Relaxed structures from a DFT study of the aqueous cleavage of the Ge-H bond of Ge(SiH3)3-H (a cluster model of SiGe) by NH2O⁻; 3 further explicit waters

They can include metastable forms and fragments. Learned potentials proposed many of the starting structures.

The reactants' complex (1 Ge, 18 H, 1 N, 4 O and 3 Si atoms, charge -1, singlet), relaxed in B3LYP-D4 in a continuum of water:
27
pbc="F F F"
Si -0.262 0.808 2.389
Ge -0.127 -1.458 1.661
Si -1.995 -2.071 0.302
Si 1.916 -1.854 0.504
H -0.189 -2.374 2.919
O 0.403 0.429 -0.73
N 1.36 1.487 -0.779
O -0.222 3.698 -0.944
O -1.943 1.389 -1.139
O 0.542 -0.715 -3.038
H -1.381 1.535 1.739
H 1.004 1.539 2.134
H -0.506 0.861 3.859
H -3.192 -1.25 0.625
H -2.35 -3.498 0.537
H -1.693 -1.909 -1.142
H 2.688 -2.927 1.203
H 2.797 -0.66 0.487
H 1.695 -2.343 -0.88
H 1.968 1.382 0.042
H 1.978 1.307 -1.58
H -1.037 3.169 -1.045
H 0.468 2.964 -0.869
H -2.421 1.341 -0.3
H -1.006 1.003 -0.939
H 0.489 -0.303 -2.104
H 1.017 -1.548 -2.914

The products' complex (1 Ge, 18 H, 1 N, 4 O and 3 Si atoms, charge -1, singlet), relaxed in B3LYP-D4 in a continuum of water:
27
pbc="F F F"
Si -0.634 -2.053 -1.37
Ge -1.022 -0.4 0.319
Si -0.494 -0.832 2.615
Si -1.977 1.694 -0.342
H 1.663 -2.83 0.966
O 0.94 0.331 -0.116
N 1.467 1.38 0.685
O -2.915 -1.072 0.602
O 1.265 0.987 -2.643
O 3.331 2.36 -1.096
H 0.78 -2.19 -1.808
H -1.453 -1.734 -2.573
H -1.089 -3.382 -0.873
H 0.944 -0.67 2.966
H -1.278 0.067 3.507
H -0.886 -2.23 2.944
H -2.554 1.56 -1.708
H -0.98 2.798 -0.391
H -3.075 2.119 0.567
H 0.724 2.071 0.852
H 1.696 0.988 1.605
H 1.221 -3.406 1.194
H -2.912 -2.008 0.853
H 0.561 1.613 -2.865
H 1.103 0.742 -1.677
H 2.833 2.031 -1.869
H 2.74 2.064 -0.343

An intermediate (1 Ge, 18 H, 1 N, 4 O and 3 Si atoms, charge -1, singlet), relaxed in B3LYP-D4 in a continuum of water:
27
pbc="F F F"
Si -0.194 2.023 0.681
Ge 0.746 0.349 -0.742
Si 0.309 -1.999 -0.705
Si 2.104 1.143 -2.544
H 2.105 0.181 0.233
O -0.995 0.616 -2.125
N -2.223 0.264 -1.495
O -2.499 -0.741 1.019
O -0.794 -1.171 3.19
O 1.964 -0.694 2.7
H -0.203 1.623 2.113
H -1.569 2.458 0.322
H 0.683 3.226 0.584
H 0.343 -2.566 0.67
H -0.966 -2.417 -1.344
H 1.412 -2.662 -1.461
H 1.382 1.465 -3.805
H 2.83 2.376 -2.125
H 3.143 0.127 -2.879
H -2.833 1.089 -1.521
H -2.69 -0.427 -2.093
H -2.885 -1.616 0.864
H -2.327 -0.367 0.088
H 0.144 -0.986 2.972
H -1.302 -0.98 2.37
H 2.056 -0.359 1.78
H 2.259 0.044 3.255

A reactant or product on its own (1 Ge, 11 H, 1 N, 1 O and 3 Si atoms, singlet), relaxed in B3LYP-D4 in a continuum of water:
17
pbc="F F F"
N 1.281 1.587 -1.464
O 1.132 1.359 -0.048
Ge -0.04 -0.058 0.243
Si 0.753 -1.833 -1.168
Si 0.237 -0.442 2.595
Si -2.224 0.743 -0.36
H 2.293 1.586 -1.625
H 0.979 2.555 -1.613
H 0.335 -3.142 -0.6
H 2.236 -1.78 -1.222
H 0.205 -1.716 -2.542
H -0.079 0.793 3.357
H -0.688 -1.526 3.015
H 1.635 -0.852 2.887
H -3.229 -0.323 -0.111
H -2.256 1.111 -1.799
H -2.569 1.938 0.453
